r²SCAN+rVV10 predicts that polar orthorhombic (Pca21) Hf0.5Zr0.5O2 with Ce on 6.25% of the cation sites ((001) film at +2% biaxial strain, one quasi-random Hf15Zr15Ce2O64 cell) has a mean Born effective charge of Ce of 5.48 e, a mean Born effective charge of Hf of 5.28 e, a mean Born effective charge of Zr of 5.35 e and a mean Born effective charge of O of -2.66 e.